DFT results

We ran ωB97X-D3(BJ) on gaseous Mo(O)HCl⁺ (quartet, rearranged, cation of: chlorohydridooxomolybdenum) and found that its Hirshfeld spin population ρ_spin(H) is 0.01 and its Hirshfeld spin population ρ_spin(Cl) is 0.07. We ran ωB97X-D3(BJ) on gaseous SiHFClI⁺ (doublet, cation of: chlorofluoroiodosilane) and found that its Hirshfeld spin population ρ_spin(H) is 0.00, its Hirshfeld spin population ρ_spin(F) is 0.00, its Hirshfeld spin population ρ_spin(Cl) is 0.06 and its Hirshfeld spin population ρ_spin(I) is 0.93.